fluorinated β-Ga2O3(010), with 11.6 F per nm², ligand transfer F* + GeCl4 → Cl* + GeFCl3, which hands Cl to a top Ga atom (originally bonded to 3 F and 2 O), 1.37 nm² cell; r2SCAN+rVV10 (remark: the ligand ends on another atom; the surface is metastable, as it has a lower form); zero-point correction to the reaction energy (from the separated reactants to the separated products): 0.00 eV
organosilicate glass (SiCOH) with one methyl group to each Si (modelled as Si22C22O33H66), reaction Si-CH3 + NH3 → Si-NH2 + CH4 of one molecule with one Si-CH3 bond, at one 1.83 Å bond picked as typical, with the attacked Si bonded to 3 O and 1 C, and the leaving C to 3 H and 1 Si at angles of 110°, 111° and 111° to the bond; r2SCAN+rVV10 (remark: the glass is a bond-switching model; the molecule splits at another bond first); zero-point correction to the reaction energy (from the free gas and the empty glass, with the by-product removed to the gas): -0.01 eV
Si(100)-(2×1), with one F on each dimer atom, etch step (*Si)2SiF2 → the surface without it + SiF2(g) (SiF2 leaving; once the site has reacted with 1 F2), 1.18 nm² cell; r2SCAN+rVV10; zero-point correction to the reaction energy (to the separated products): -0.11 eV
clean m-HfO2(-111), ligand transfer O* + SO2Cl2 → O-SO2Cl* + Cl*, which hands Cl to a top Hf atom (originally bonded to 6 O), 1.31 nm^2 surface supercell; r2SCAN+rVV10 (remark: the ligand ends on another atom); zero-point correction to the reaction energy (from the separated reactants to the product): 0.07 eV
Pt(111) with 5.6×10¹⁴ Cl/cm² on its terrace, etch step *PtCl3 + *Cl → PtCl4(g) (the Pt is an adatom, and takes Cl from the terrace), 1.07 nm^2 surface supercell; r2SCAN+rVV10 (remark: its electronic state is in doubt; the open-shell product is less sure); zero-point correction to the reaction energy (to the separated products): -0.03 eV
Y2O3 in non-crystalline form, reaction Y-O + HF → Y-F + H-O of one molecule with one Y-O bond, one representative bond of length 2.19 Å between the attacked Y (bound to 6 O) and the departing O (bound to 4 Y, at 107°, 110° and 133° to the bond); r2SCAN+rVV10 (remark: a learned potential made the glass; other bonds change too; the molecule falls apart with no barrier; the attacked bond doesn't fully break); zero-point correction to the reaction energy (from the free gas and the empty glass): 0.08 eV
ZrSiO4 in non-crystalline form, reaction Zr-O + H2O → Zr-OH + H-O of one molecule with one Zr-O bond, one representative bond of length 2.23 Å between the attacked Zr (bound to 7 O) and the departing O (bound to 4 Zr, at 97°, 109° and 140° to the bond); r2SCAN+rVV10 (remark: a learned potential made the glass; other bonds change too; the attacked bond doesn't fully break); zero-point correction to the reaction energy (from the free gas and the empty glass): 0.16 eV
clean Ge(001)-2×1, reaction GeH2(g) → GeH2* (addition to dangling bonds; the Ge atom bridges the two sites) at neighbouring atoms of two dimers in one row (bare Ge and bare Ge), 2.56 nm² cell; r2SCAN+rVV10; zero-point correction to the reaction energy (from the separated reactants to the product): 0.13 eV